First-principles data

Formula & Space group & System & Functional & EA [eV] \\
\hline
monoclinic ordered AlP$_{0.4}$As$_{0.6}$(010) surface & Cm, monoclinic & 7.9 Å film & HSE03 & 4.16 \\
InGaTe5 & I-4 & (100) surface, 7.9 Å film & HSE06@PBE & 3.84 \\